Computed values

GeSi3 [I-42d], +3% uniaxial strain along [100] by GFN1-xTB (tight binding) -> min. optical phonon freq. at Γ (imag. as negative) 95.51 cm^-1